Mg4SSeTe2 [Cm]; HSEsol (remark: doubtful); hole conductivity effective mass (directional harmonic mean) 0.441 m0
BaAl2S2Se2 [Cccm, #66]; AK13; hole conductivity effective mass (directional harmonic mean) 1.099 m0
Mg2Hg4Se3S3 [P1, #1]; r2SCAN meta-GGA; hole conductivity effective mass (directional harmonic mean) 0.301 m0
Cd6Te4SSe [Cm, #8]; r2SCAN meta-GGA; hole conductivity effective mass (directional harmonic mean) 0.283 m0; frequency of the highest optical mode at Γ in the computed cell 256.2 cm-1; ΔH_mix relative to Cd6S5Se (P31m) and Cd6Te5Se (P31m) 6.310 meV per atom